C at the Σ11 (113)[1-10] symmetric tilt grain boundary in fcc Ir, one solute atom per 0.86 nm² by r2SCAN meta-GGA (remark: this method missed its lab check) -> E_seg,min (from a bulk Ir interstitial site, negative if bound) -0.56 eV